We ran r²SCAN+SOC on a neutral La vacancy in LaPdIn in P31m (27-atom cell) and found that its density of states within about 0.4 eV of the Fermi energy is 0.670 states/eV per atom.